First-principles data

PBE+D3(BJ) predicts that GaYN2 (P-4m2) has a lowest zone-centre optic mode frequency (negative when imaginary) of 160.5 1/cm and an average high-frequency dielectric constant of 7.083.